Hf2MoWO10 (Pm) (+1% biaxial strain in the (001) plane, other dimensions held) was studied in r²SCAN (remark: doubtful), where its electron band mass equals 0.96 mₑ.

Within r²SCAN, Cu4CoSi2S7 (C2) (remark: not the ground state) is found to have an electron band mass of 1.72 mₑ.